Relaxed structures from a DFT study of interstitial Cu at the Σ3 (111)[1-10] symmetric tilt grain boundary in rock-salt TiN

They can include metastable forms and reference structures, such as a clean host or a free molecule. Learned potentials proposed many of the starting structures, and made any amorphous part.

A periodic cell (90 N and 90 Ti atoms), relaxed in r2SCAN with the first 27 atoms held:
180
Lattice="8.9778 0 0 4.4889 7.775 0 0 0 24.6156" pbc="T T T"
Ti 3.741 2.16 0
Ti 6.733 2.16 0
Ti 9.726 2.16 0
Ti 5.237 4.751 0
Ti 8.23 4.751 0
Ti 11.222 4.751 0
Ti 6.733 7.343 0
Ti 9.726 7.343 0
Ti 12.719 7.343 0
N 0.748 0.432 1.294
N 3.741 0.432 1.294
N 6.733 0.432 1.294
N 2.244 3.024 1.294
N 5.237 3.024 1.294
N 8.23 3.024 1.294
N 3.741 5.615 1.294
N 6.733 5.615 1.294
N 9.726 5.615 1.294
N 0.748 0.432 23.321
N 3.741 0.432 23.321
N 6.733 0.432 23.321
N 2.244 3.024 23.321
N 5.237 3.024 23.321
N 8.23 3.024 23.321
N 3.741 5.615 23.321
N 6.733 5.615 23.321
N 9.726 5.615 23.321
Ti 2.244 1.296 2.481
Ti 5.237 1.296 2.481
Ti 8.229 1.296 2.481
Ti 3.74 3.888 2.481
Ti 6.733 3.888 2.481
Ti 9.726 3.888 2.481
Ti 5.237 6.479 2.481
Ti 8.229 6.479 2.481
Ti 11.222 6.479 2.481
N 3.74 2.159 3.703
N 6.733 2.159 3.703
N 9.726 2.159 3.703
N 5.237 4.751 3.703
N 8.229 4.751 3.703
N 11.222 4.751 3.703
N 6.733 7.343 3.703
N 9.726 7.343 3.702
N 12.718 7.343 3.703
Ti 0.748 0.431 4.943
Ti 3.74 0.431 4.942
Ti 6.733 0.431 4.943
Ti 2.244 3.022 4.943
Ti 5.237 3.022 4.943
Ti 8.229 3.022 4.943
Ti 3.74 5.614 4.943
Ti 6.733 5.614 4.943
Ti 9.726 5.614 4.943
N 2.244 1.295 6.154
N 5.237 1.295 6.154
N 8.23 1.295 6.154
N 3.741 3.886 6.154
N 6.733 3.886 6.154
N 9.726 3.886 6.154
N 5.237 6.478 6.154
N 8.229 6.478 6.154
N 11.222 6.478 6.154
Ti 3.741 2.159 7.365
Ti 6.733 2.159 7.365
Ti 9.726 2.159 7.365
Ti 5.237 4.751 7.365
Ti 8.23 4.751 7.365
Ti 11.222 4.751 7.365
Ti 6.733 7.342 7.365
Ti 9.726 7.342 7.365
Ti 12.719 7.342 7.365
N 0.748 0.43 8.605
N 3.741 0.43 8.605
N 6.733 0.43 8.605
N 2.244 3.022 8.605
N 5.237 3.022 8.605
N 8.23 3.022 8.605
N 3.741 5.614 8.605
N 6.733 5.614 8.605
N 9.726 5.614 8.605
Ti 2.244 1.294 9.827
Ti 5.237 1.294 9.827
Ti 8.23 1.294 9.827
Ti 3.741 3.885 9.827
Ti 6.733 3.885 9.827
Ti 9.726 3.885 9.827
Ti 5.237 6.477 9.827
Ti 8.23 6.477 9.827
Ti 11.222 6.477 9.827
N 3.741 2.158 11.014
N 6.733 2.158 11.014
N 9.726 2.158 11.014
N 5.237 4.749 11.014
N 8.229 4.749 11.014
N 11.222 4.749 11.014
N 6.733 7.341 11.014
N 9.726 7.341 11.014
N 12.718 7.341 11.014
Ti 0.748 0.429 12.308
Ti 3.741 0.429 12.308
Ti 6.733 0.429 12.308
Ti 2.244 3.021 12.308
Ti 5.237 3.021 12.308
Ti 8.23 3.021 12.308
Ti 3.741 5.612 12.308
Ti 6.733 5.612 12.308
Ti 9.726 5.612 12.308
N 3.741 2.158 13.602
N 6.733 2.158 13.602
N 9.726 2.158 13.602
N 5.237 4.749 13.602
N 8.23 4.749 13.602
N 11.222 4.749 13.602
N 6.733 7.341 13.602
N 9.726 7.341 13.602
N 12.719 7.341 13.602
Ti 2.244 1.294 14.789
Ti 5.237 1.294 14.789
Ti 8.229 1.294 14.789
Ti 3.741 3.885 14.789
Ti 6.733 3.885 14.789
Ti 9.726 3.885 14.789
Ti 5.237 6.477 14.788
Ti 8.229 6.477 14.789
Ti 11.222 6.477 14.789
N 0.748 0.43 16.01
N 3.741 0.43 16.01
N 6.733 0.43 16.01
N 2.244 3.022 16.01
N 5.237 3.022 16.01
N 8.229 3.022 16.01
N 3.741 5.614 16.01
N 6.733 5.614 16.01
N 9.726 5.614 16.01
Ti 3.741 2.159 17.25
Ti 6.733 2.159 17.25
Ti 9.726 2.159 17.25
Ti 5.237 4.751 17.25
Ti 8.229 4.751 17.25
Ti 11.222 4.751 17.25
Ti 6.733 7.342 17.25
Ti 9.726 7.342 17.25
Ti 12.719 7.342 17.25
N 2.244 1.295 18.462
N 5.237 1.295 18.462
N 8.23 1.295 18.462
N 3.741 3.886 18.462
N 6.733 3.886 18.462
N 9.726 3.886 18.462
N 5.237 6.478 18.462
N 8.23 6.478 18.462
N 11.222 6.478 18.462
Ti 0.748 0.431 19.673
Ti 3.741 0.431 19.673
Ti 6.734 0.431 19.673
Ti 2.245 3.022 19.673
Ti 5.237 3.022 19.673
Ti 8.23 3.022 19.673
Ti 3.741 5.614 19.673
Ti 6.734 5.614 19.673
Ti 9.726 5.614 19.673
N 3.741 2.159 20.913
N 6.734 2.159 20.913
N 9.726 2.159 20.913
N 5.237 4.751 20.913
N 8.23 4.751 20.913
N 11.222 4.751 20.913
N 6.734 7.343 20.913
N 9.726 7.343 20.913
N 12.719 7.343 20.913
Ti 2.245 1.296 22.135
Ti 5.237 1.296 22.134
Ti 8.23 1.296 22.135
Ti 3.741 3.888 22.134
Ti 6.734 3.888 22.134
Ti 9.726 3.888 22.134
Ti 5.237 6.479 22.134
Ti 8.23 6.479 22.135
Ti 11.222 6.479 22.135

A slab (1 Cu, 90 N and 90 Ti atoms, net moment 5 μB), relaxed in r2SCAN with the first 27 atoms held:
181
Lattice="8.9778 0 0 4.4889 7.775 0 0 0 35.98" pbc="T T F"
N 0.747 0.435 16.015
N 3.739 0.435 16.015
N 6.732 0.435 16.015
N 2.243 3.027 16.015
N 5.236 3.027 16.015
N 8.228 3.027 16.015
N 3.739 5.618 16.015
N 6.732 5.618 16.015
N 9.724 5.618 16.015
Ti 3.739 2.163 17.31
Ti 6.732 2.163 17.31
Ti 9.724 2.163 17.31
Ti 5.236 4.755 17.31
Ti 8.228 4.755 17.31
Ti 11.221 4.755 17.31
Ti 6.732 7.346 17.31
Ti 9.724 7.346 17.31
Ti 12.717 7.346 17.31
N 0.747 0.435 18.605
N 3.739 0.435 18.605
N 6.732 0.435 18.605
N 2.243 3.027 18.605
N 5.236 3.027 18.605
N 8.228 3.027 18.605
N 3.739 5.618 18.605
N 6.732 5.618 18.605
N 9.724 5.618 18.605
N 3.739 2.163 6.496
N 6.732 2.163 6.496
N 9.724 2.163 6.496
N 5.236 4.754 6.496
N 8.228 4.754 6.496
N 11.221 4.754 6.496
N 6.732 7.346 6.496
N 9.724 7.346 6.496
N 12.717 7.346 6.496
Ti 2.243 1.299 7.252
Ti 5.236 1.299 7.252
Ti 8.228 1.299 7.252
Ti 3.739 3.89 7.252
Ti 6.732 3.891 7.252
Ti 9.724 3.89 7.252
Ti 5.236 6.482 7.252
Ti 8.228 6.482 7.252
Ti 11.221 6.482 7.252
N 0.747 0.435 8.794
N 3.739 0.435 8.794
N 6.732 0.435 8.794
N 2.243 3.026 8.794
N 5.236 3.027 8.794
N 8.228 3.027 8.794
N 3.739 5.618 8.794
N 6.732 5.618 8.794
N 9.724 5.619 8.794
Ti 3.739 2.164 9.916
Ti 6.732 2.164 9.917
Ti 9.724 2.164 9.916
Ti 5.236 4.755 9.916
Ti 8.228 4.755 9.917
Ti 11.221 4.755 9.917
Ti 6.732 7.347 9.917
Ti 9.724 7.347 9.916
Ti 12.717 7.347 9.916
N 2.243 1.299 11.15
N 5.236 1.299 11.15
N 8.228 1.299 11.15
N 3.739 3.891 11.15
N 6.732 3.891 11.15
N 9.724 3.89 11.15
N 5.236 6.482 11.15
N 8.228 6.482 11.15
N 11.221 6.482 11.15
Ti 0.747 0.435 12.37
Ti 3.74 0.435 12.37
Ti 6.732 0.435 12.37
Ti 2.243 3.026 12.37
Ti 5.235 3.027 12.37
Ti 8.229 3.027 12.37
Ti 3.74 5.618 12.37
Ti 6.732 5.618 12.37
Ti 9.724 5.619 12.37
N 3.739 2.163 13.612
N 6.732 2.163 13.612
N 9.725 2.163 13.612
N 5.236 4.754 13.612
N 8.228 4.754 13.612
N 11.221 4.754 13.612
N 6.732 7.346 13.612
N 9.724 7.346 13.612
N 12.717 7.346 13.612
Ti 2.243 1.299 14.825
Ti 5.236 1.299 14.825
Ti 8.228 1.299 14.825
Ti 3.74 3.89 14.825
Ti 6.732 3.89 14.825
Ti 9.724 3.89 14.825
Ti 5.236 6.482 14.825
Ti 8.228 6.482 14.825
Ti 11.22 6.482 14.825
Ti 2.243 1.299 19.787
Ti 5.236 1.299 19.785
Ti 8.228 1.299 19.785
Ti 3.739 3.89 19.786
Ti 6.732 3.89 19.787
Ti 9.725 3.89 19.785
Ti 5.236 6.482 19.785
Ti 8.228 6.482 19.786
Ti 11.221 6.482 19.786
N 3.74 2.163 21.007
N 6.732 2.163 21.007
N 9.724 2.163 21.007
N 5.236 4.754 21.007
N 8.228 4.754 21.007
N 11.221 4.754 21.007
N 6.732 7.345 21.007
N 9.725 7.346 21.007
N 12.717 7.346 21.007
Ti 0.747 0.434 22.257
Ti 3.74 0.434 22.257
Ti 6.732 0.435 22.258
Ti 2.243 3.026 22.257
Ti 5.236 3.026 22.258
Ti 8.229 3.026 22.258
Ti 3.74 5.617 22.258
Ti 6.732 5.618 22.258
Ti 9.724 5.617 22.258
N 2.243 1.298 23.468
N 5.236 1.298 23.469
N 8.228 1.298 23.469
N 3.74 3.89 23.469
N 6.732 3.89 23.467
N 9.725 3.89 23.469
N 5.236 6.481 23.469
N 8.229 6.481 23.469
N 11.221 6.481 23.468
Ti 3.74 2.162 24.66
Ti 6.732 2.163 24.663
Ti 9.725 2.162 24.66
Ti 5.238 4.752 24.663
Ti 8.227 4.752 24.663
Ti 11.221 4.753 24.661
Ti 6.732 7.345 24.66
Ti 9.725 7.345 24.661
Ti 12.718 7.345 24.661
N 0.746 0.433 25.904
N 3.741 0.433 25.904
N 6.732 0.433 25.904
N 2.243 3.027 25.904
N 5.237 3.026 25.908
N 8.227 3.026 25.909
N 3.74 5.617 25.904
N 6.732 5.615 25.909
N 9.725 5.617 25.904
Ti 2.243 1.298 27.144
Ti 5.238 1.298 27.152
Ti 8.227 1.298 27.152
Ti 3.741 3.89 27.152
Ti 6.732 3.889 27.163
Ti 9.723 3.89 27.153
Ti 5.236 6.479 27.152
Ti 8.229 6.479 27.152
Ti 11.221 6.481 27.158
N 3.741 2.161 28.367
N 6.732 2.168 28.38
N 9.724 2.161 28.367
N 5.242 4.749 28.38
N 8.223 4.749 28.38
N 11.221 4.766 28.369
N 6.732 7.343 28.367
N 9.736 7.338 28.369
N 12.706 7.338 28.369
Ti 0.747 0.432 29.473
Ti 3.74 0.432 29.473
Ti 6.732 0.439 29.491
Ti 2.244 3.024 29.473
Ti 5.224 3.017 29.499
Ti 8.241 3.017 29.499
Ti 3.746 5.612 29.491
Ti 6.733 5.629 29.499
Ti 9.719 5.612 29.491
Cu 2.244 1.296 31.352

A slab (1 Cu, 90 N and 90 Ti atoms, net moment 5 μB), relaxed in r2SCAN with the first 27 atoms held:
181
Lattice="8.9778 0 0 4.4889 7.775 0 0 0 35.98" pbc="T T F"
N 0.747 0.435 16.015
N 3.739 0.435 16.015
N 6.732 0.435 16.015
N 2.243 3.027 16.015
N 5.236 3.027 16.015
N 8.228 3.027 16.015
N 3.739 5.618 16.015
N 6.732 5.618 16.015
N 9.724 5.618 16.015
Ti 3.739 2.163 17.31
Ti 6.732 2.163 17.31
Ti 9.724 2.163 17.31
Ti 5.236 4.755 17.31
Ti 8.228 4.755 17.31
Ti 11.221 4.755 17.31
Ti 6.732 7.346 17.31
Ti 9.724 7.346 17.31
Ti 12.717 7.346 17.31
N 0.747 0.435 18.605
N 3.739 0.435 18.605
N 6.732 0.435 18.605
N 2.243 3.027 18.605
N 5.236 3.027 18.605
N 8.228 3.027 18.605
N 3.739 5.618 18.605
N 6.732 5.618 18.605
N 9.724 5.618 18.605
N 3.739 2.162 6.496
N 6.732 2.162 6.496
N 9.725 2.162 6.496
N 5.236 4.754 6.496
N 8.228 4.754 6.496
N 11.221 4.754 6.496
N 6.732 7.346 6.496
N 9.725 7.346 6.496
N 12.717 7.346 6.496
Ti 2.243 1.298 7.252
Ti 5.236 1.298 7.252
Ti 8.228 1.298 7.252
Ti 3.739 3.89 7.252
Ti 6.732 3.89 7.252
Ti 9.725 3.89 7.252
Ti 5.236 6.482 7.252
Ti 8.228 6.482 7.252
Ti 11.221 6.482 7.252
N 0.747 0.435 8.794
N 3.74 0.435 8.794
N 6.732 0.435 8.794
N 2.243 3.026 8.793
N 5.236 3.027 8.794
N 8.228 3.026 8.794
N 3.739 5.618 8.794
N 6.732 5.618 8.794
N 9.725 5.618 8.794
Ti 3.739 2.163 9.916
Ti 6.732 2.163 9.917
Ti 9.725 2.163 9.915
Ti 5.236 4.755 9.915
Ti 8.228 4.755 9.917
Ti 11.221 4.755 9.917
Ti 6.732 7.347 9.917
Ti 9.725 7.347 9.915
Ti 12.717 7.347 9.916
N 2.243 1.299 11.15
N 5.236 1.299 11.15
N 8.228 1.299 11.15
N 3.739 3.89 11.15
N 6.732 3.89 11.15
N 9.725 3.89 11.15
N 5.236 6.482 11.15
N 8.228 6.482 11.15
N 11.221 6.482 11.15
Ti 0.747 0.435 12.37
Ti 3.74 0.435 12.37
Ti 6.732 0.434 12.37
Ti 2.243 3.026 12.37
Ti 5.235 3.027 12.37
Ti 8.229 3.027 12.37
Ti 3.74 5.618 12.37
Ti 6.731 5.618 12.37
Ti 9.724 5.619 12.37
N 3.739 2.163 13.612
N 6.732 2.163 13.612
N 9.725 2.163 13.612
N 5.236 4.754 13.612
N 8.228 4.754 13.612
N 11.221 4.754 13.612
N 6.732 7.346 13.612
N 9.725 7.346 13.612
N 12.717 7.346 13.612
Ti 2.243 1.299 14.825
Ti 5.236 1.298 14.825
Ti 8.228 1.299 14.825
Ti 3.74 3.89 14.825
Ti 6.732 3.89 14.825
Ti 9.724 3.89 14.825
Ti 5.235 6.482 14.825
Ti 8.228 6.482 14.825
Ti 11.22 6.482 14.825
Ti 2.243 1.299 19.786
Ti 5.236 1.299 19.786
Ti 8.228 1.299 19.786
Ti 3.739 3.891 19.786
Ti 6.731 3.89 19.786
Ti 9.725 3.89 19.786
Ti 5.235 6.482 19.786
Ti 8.228 6.483 19.786
Ti 11.22 6.482 19.786
N 3.739 2.162 21.007
N 6.732 2.162 21.007
N 9.724 2.162 21.007
N 5.236 4.754 21.008
N 8.228 4.754 21.007
N 11.22 4.754 21.007
N 6.731 7.345 21.007
N 9.724 7.345 21.007
N 12.717 7.346 21.007
Ti 0.746 0.434 22.257
Ti 3.739 0.434 22.258
Ti 6.731 0.434 22.257
Ti 2.242 3.026 22.258
Ti 5.236 3.026 22.258
Ti 8.228 3.026 22.258
Ti 3.739 5.617 22.257
Ti 6.731 5.617 22.258
Ti 9.724 5.617 22.258
N 2.242 1.298 23.468
N 5.236 1.298 23.468
N 8.228 1.297 23.469
N 3.739 3.89 23.469
N 6.732 3.89 23.468
N 9.724 3.89 23.468
N 5.234 6.481 23.469
N 8.228 6.481 23.468
N 11.221 6.481 23.469
Ti 3.739 2.161 24.657
Ti 6.731 2.162 24.661
Ti 9.724 2.162 24.661
Ti 5.236 4.752 24.661
Ti 8.228 4.753 24.66
Ti 11.219 4.752 24.661
Ti 6.732 7.344 24.661
Ti 9.723 7.344 24.661
Ti 12.716 7.345 24.665
N 0.743 0.431 25.906
N 3.739 0.432 25.903
N 6.735 0.431 25.906
N 2.241 3.025 25.903
N 5.236 3.025 25.903
N 8.227 3.024 25.908
N 3.739 5.62 25.906
N 6.73 5.617 25.908
N 9.725 5.617 25.908
Ti 2.235 1.293 27.143
Ti 5.242 1.293 27.143
Ti 3.738 3.897 27.143
Ti 8.227 1.295 27.162
Ti 6.732 3.889 27.154
Ti 9.722 3.889 27.154
Ti 5.233 6.481 27.163
Ti 8.227 6.479 27.154
Ti 11.222 6.481 27.163
N 3.738 2.16 28.334
N 6.737 2.159 28.375
N 9.717 2.159 28.375
N 5.236 4.758 28.374
N 8.227 4.752 28.372
N 11.218 4.758 28.374
N 6.727 7.339 28.375
N 9.728 7.339 28.375
N 12.716 7.344 28.391
Ti 0.754 0.437 29.503
Ti 3.738 0.444 29.474
Ti 6.722 0.437 29.503
Ti 2.253 3.017 29.474
Ti 5.224 3.017 29.474
Ti 8.227 3.026 29.489
Ti 3.738 5.605 29.503
Ti 6.733 5.614 29.489
Ti 9.721 5.614 29.489
Cu 3.738 2.16 31.368

A slab (1 Cu, 90 N and 90 Ti atoms, net moment 5.9 μB), relaxed in r2SCAN with the first 27 atoms held:
181
Lattice="8.9778 0 0 4.4889 7.775 0 0 0 35.98" pbc="T T F"
N 0.747 0.435 16.015
N 3.739 0.435 16.015
N 6.732 0.435 16.015
N 2.243 3.027 16.015
N 5.236 3.027 16.015
N 8.228 3.027 16.015
N 3.739 5.618 16.015
N 6.732 5.618 16.015
N 9.724 5.618 16.015
Ti 3.739 2.163 17.31
Ti 6.732 2.163 17.31
Ti 9.724 2.163 17.31
Ti 5.236 4.755 17.31
Ti 8.228 4.755 17.31
Ti 11.221 4.755 17.31
Ti 6.732 7.346 17.31
Ti 9.724 7.346 17.31
Ti 12.717 7.346 17.31
N 0.747 0.435 18.605
N 3.739 0.435 18.605
N 6.732 0.435 18.605
N 2.243 3.027 18.605
N 5.236 3.027 18.605
N 8.228 3.027 18.605
N 3.739 5.618 18.605
N 6.732 5.618 18.605
N 9.724 5.618 18.605
Cu 0.747 0.435 5.481
N 9.725 2.147 6.445
N 6.719 7.353 6.445
N 12.73 7.353 6.445
N 3.736 2.16 6.504
N 6.736 2.16 6.504
N 5.236 4.758 6.504
N 8.229 4.754 6.487
N 11.22 4.755 6.487
N 9.725 7.345 6.486
Ti 9.724 3.888 7.25
Ti 8.226 6.483 7.25
Ti 11.222 6.483 7.25
Ti 2.284 1.322 7.333
Ti 5.236 1.293 7.276
Ti 8.187 1.322 7.333
Ti 3.734 3.893 7.276
Ti 6.737 3.893 7.276
Ti 5.236 6.435 7.333
N 0.747 0.435 8.796
N 3.735 0.435 8.771
N 6.736 0.435 8.771
N 2.241 3.023 8.771
N 5.236 3.026 8.786
N 8.23 3.023 8.771
N 3.742 5.622 8.771
N 6.73 5.622 8.771
N 9.725 5.618 8.769
Ti 3.745 2.166 9.937
Ti 6.726 2.166 9.938
Ti 9.725 2.162 9.938
Ti 5.236 4.748 9.937
Ti 8.23 4.756 9.923
Ti 11.219 4.756 9.923
Ti 6.731 7.347 9.939
Ti 9.725 7.344 9.922
Ti 12.719 7.347 9.939
N 9.725 3.892 11.148
N 8.23 6.481 11.148
N 11.219 6.481 11.148
N 2.244 1.299 11.154
N 5.236 1.297 11.15
N 8.228 1.299 11.154
N 3.738 3.891 11.15
N 6.734 3.891 11.15
N 5.236 6.481 11.154
Ti 0.747 0.435 12.371
Ti 3.741 0.434 12.366
Ti 6.73 0.434 12.366
Ti 2.243 3.028 12.366
Ti 5.236 3.027 12.368
Ti 8.228 3.028 12.366
Ti 3.738 5.617 12.366
Ti 6.733 5.617 12.366
Ti 9.725 5.618 12.363
N 3.739 2.162 13.613
N 6.732 2.162 13.613
N 9.725 2.163 13.613
N 5.236 4.755 13.613
N 8.229 4.754 13.612
N 11.22 4.755 13.612
N 6.733 7.346 13.613
N 9.725 7.346 13.613
N 12.716 7.346 13.613
Ti 2.243 1.299 14.828
Ti 5.236 1.298 14.828
Ti 8.228 1.299 14.828
Ti 3.739 3.89 14.828
Ti 6.732 3.89 14.828
Ti 9.725 3.89 14.827
Ti 5.236 6.481 14.828
Ti 8.228 6.482 14.827
Ti 11.221 6.482 14.827
Ti 2.243 1.299 19.788
Ti 5.236 1.299 19.788
Ti 8.229 1.299 19.788
Ti 3.74 3.89 19.788
Ti 6.732 3.89 19.788
Ti 9.725 3.89 19.788
Ti 5.236 6.482 19.788
Ti 8.229 6.482 19.788
Ti 11.221 6.482 19.788
N 3.74 2.162 21.008
N 6.733 2.162 21.008
N 9.725 2.162 21.008
N 5.237 4.754 21.008
N 8.229 4.754 21.008
N 11.222 4.754 21.008
N 6.733 7.346 21.008
N 9.725 7.346 21.008
N 12.718 7.346 21.008
Ti 0.748 0.434 22.258
Ti 3.741 0.434 22.258
Ti 6.734 0.434 22.258
Ti 2.245 3.026 22.258
Ti 5.237 3.026 22.258
Ti 8.23 3.026 22.258
Ti 3.741 5.618 22.258
Ti 6.734 5.618 22.258
Ti 9.726 5.618 22.258
N 2.245 1.298 23.469
N 5.238 1.298 23.469
N 8.23 1.298 23.469
N 3.741 3.889 23.469
N 6.734 3.889 23.469
N 9.727 3.889 23.469
N 5.238 6.481 23.469
N 8.23 6.481 23.469
N 11.223 6.481 23.469
Ti 3.742 2.161 24.661
Ti 6.735 2.161 24.661
Ti 9.727 2.161 24.661
Ti 5.238 4.753 24.661
Ti 8.231 4.753 24.661
Ti 11.223 4.753 24.661
Ti 6.734 7.345 24.661
Ti 9.727 7.345 24.661
Ti 12.72 7.345 24.661
N 0.75 0.433 25.907
N 3.742 0.433 25.907
N 6.735 0.433 25.907
N 2.246 3.025 25.906
N 5.239 3.025 25.906
N 8.231 3.025 25.906
N 3.742 5.617 25.906
N 6.735 5.617 25.907
N 9.727 5.617 25.907
Ti 2.247 1.297 27.155
Ti 5.239 1.297 27.155
Ti 8.232 1.297 27.155
Ti 3.743 3.889 27.155
Ti 6.735 3.889 27.155
Ti 9.728 3.889 27.155
Ti 5.239 6.481 27.155
Ti 8.232 6.481 27.155
Ti 11.224 6.481 27.155
N 3.743 2.161 28.372
N 6.736 2.161 28.372
N 9.728 2.161 28.372
N 5.239 4.753 28.372
N 8.232 4.753 28.372
N 11.225 4.753 28.372
N 6.736 7.344 28.372
N 9.728 7.344 28.372
N 12.721 7.344 28.372
Ti 0.751 0.432 29.488
Ti 3.743 0.432 29.488
Ti 6.736 0.432 29.488
Ti 2.247 3.024 29.488
Ti 5.239 3.024 29.488
Ti 8.232 3.024 29.488
Ti 3.743 5.616 29.488
Ti 6.736 5.616 29.488
Ti 9.728 5.616 29.488

A slab (1 Cu, 90 N and 90 Ti atoms, net moment 5.9 μB), relaxed in r2SCAN with the first 27 atoms held:
181
Lattice="8.9778 0 0 4.4889 7.775 0 0 0 35.98" pbc="T T F"
N 0.747 0.435 16.015
N 3.739 0.435 16.015
N 6.732 0.435 16.015
N 2.243 3.027 16.015
N 5.236 3.027 16.015
N 8.228 3.027 16.015
N 3.739 5.618 16.015
N 6.732 5.618 16.015
N 9.724 5.618 16.015
Ti 3.739 2.163 17.31
Ti 6.732 2.163 17.31
Ti 9.724 2.163 17.31
Ti 5.236 4.755 17.31
Ti 8.228 4.755 17.31
Ti 11.221 4.755 17.31
Ti 6.732 7.346 17.31
Ti 9.724 7.346 17.31
Ti 12.717 7.346 17.31
N 0.747 0.435 18.605
N 3.739 0.435 18.605
N 6.732 0.435 18.605
N 2.243 3.027 18.605
N 5.236 3.027 18.605
N 8.228 3.027 18.605
N 3.739 5.618 18.605
N 6.732 5.618 18.605
N 9.724 5.618 18.605
Ti 11.221 6.484 5.522
N 11.22 4.805 6.311
N 9.765 7.323 6.31
N 12.676 7.323 6.309
N 3.755 2.173 6.491
N 6.731 2.168 6.481
N 9.708 2.173 6.491
N 5.239 4.753 6.482
N 8.224 4.753 6.482
N 6.731 7.328 6.491
Ti 5.25 1.292 7.246
Ti 8.213 1.292 7.246
Ti 3.739 3.908 7.247
Ti 9.724 3.908 7.247
Ti 5.221 6.475 7.247
Ti 8.242 6.475 7.247
Ti 2.243 1.3 7.287
Ti 6.731 3.891 7.313
Cu 11.22 6.48 7.97
N 0.726 0.424 8.729
N 3.759 0.423 8.729
N 2.243 3.05 8.729
N 6.732 0.528 8.819
N 5.239 3.029 8.757
N 8.225 3.029 8.757
N 3.819 5.572 8.819
N 6.732 5.614 8.757
N 9.644 5.572 8.819
Ti 3.745 2.167 9.925
Ti 6.732 2.165 9.935
Ti 9.718 2.167 9.925
Ti 11.22 4.738 9.934
Ti 5.237 4.754 9.934
Ti 8.226 4.754 9.935
Ti 6.732 7.34 9.926
Ti 9.709 7.355 9.932
Ti 12.732 7.355 9.933
N 2.243 1.299 11.132
N 11.221 6.482 11.143
N 5.229 1.299 11.152
N 8.234 1.299 11.152
N 3.736 3.885 11.152
N 6.732 3.891 11.161
N 9.727 3.885 11.152
N 5.239 6.487 11.152
N 8.225 6.488 11.152
Ti 0.758 0.442 12.363
Ti 3.728 0.442 12.363
Ti 6.732 0.434 12.364
Ti 2.243 3.013 12.363
Ti 5.234 3.026 12.375
Ti 8.229 3.026 12.376
Ti 3.739 5.619 12.364
Ti 6.731 5.619 12.376
Ti 9.725 5.619 12.364
N 3.738 2.162 13.612
N 6.732 2.163 13.615
N 9.726 2.162 13.612
N 5.236 4.754 13.616
N 8.228 4.754 13.615
N 11.221 4.754 13.609
N 6.732 7.348 13.612
N 9.724 7.346 13.609
N 12.717 7.346 13.609
Ti 2.243 1.299 14.825
Ti 5.236 1.298 14.825
Ti 8.228 1.298 14.825
Ti 3.739 3.891 14.825
Ti 6.732 3.89 14.83
Ti 9.725 3.89 14.825
Ti 5.235 6.482 14.825
Ti 8.229 6.482 14.825
Ti 11.221 6.482 14.834
Ti 2.243 1.299 19.786
Ti 5.235 1.299 19.787
Ti 8.229 1.299 19.787
Ti 3.739 3.89 19.787
Ti 6.732 3.89 19.786
Ti 9.725 3.89 19.787
Ti 5.236 6.483 19.787
Ti 8.228 6.483 19.788
Ti 11.221 6.482 19.787
N 3.739 2.162 21.008
N 6.732 2.163 21.008
N 9.724 2.162 21.008
N 5.236 4.754 21.008
N 8.228 4.754 21.008
N 11.221 4.754 21.008
N 6.732 7.346 21.008
N 9.724 7.346 21.008
N 12.717 7.346 21.008
Ti 0.747 0.434 22.258
Ti 3.739 0.434 22.258
Ti 6.732 0.434 22.258
Ti 2.243 3.026 22.258
Ti 5.236 3.026 22.259
Ti 8.228 3.026 22.259
Ti 3.739 5.618 22.258
Ti 6.732 5.617 22.259
Ti 9.725 5.618 22.258
N 2.243 1.298 23.469
N 5.235 1.298 23.469
N 8.228 1.298 23.469
N 3.739 3.89 23.469
N 6.732 3.89 23.469
N 9.724 3.89 23.469
N 5.235 6.481 23.469
N 8.228 6.481 23.469
N 11.22 6.481 23.469
Ti 3.739 2.161 24.661
Ti 6.731 2.162 24.661
Ti 9.724 2.161 24.661
Ti 5.235 4.753 24.661
Ti 8.228 4.753 24.661
Ti 11.22 4.753 24.661
Ti 6.731 7.345 24.661
Ti 9.724 7.345 24.661
Ti 12.717 7.345 24.661
N 0.746 0.433 25.906
N 3.739 0.433 25.906
N 6.731 0.433 25.906
N 2.242 3.025 25.906
N 5.235 3.025 25.906
N 8.228 3.025 25.906
N 3.739 5.617 25.906
N 6.731 5.617 25.906
N 9.724 5.617 25.906
Ti 2.242 1.297 27.154
Ti 5.235 1.297 27.155
Ti 8.228 1.297 27.154
Ti 3.739 3.889 27.154
Ti 6.731 3.889 27.154
Ti 9.724 3.889 27.154
Ti 5.235 6.481 27.155
Ti 8.228 6.481 27.155
Ti 11.22 6.481 27.155
N 3.739 2.161 28.372
N 6.731 2.161 28.372
N 9.724 2.161 28.372
N 5.235 4.753 28.372
N 8.228 4.753 28.372
N 11.22 4.753 28.372
N 6.731 7.344 28.372
N 9.724 7.344 28.372
N 12.717 7.344 28.372
Ti 0.746 0.432 29.488
Ti 3.739 0.432 29.488
Ti 6.731 0.432 29.488
Ti 2.242 3.024 29.488
Ti 5.235 3.024 29.488
Ti 8.228 3.024 29.488
Ti 3.739 5.616 29.488
Ti 6.731 5.616 29.488
Ti 9.724 5.616 29.488
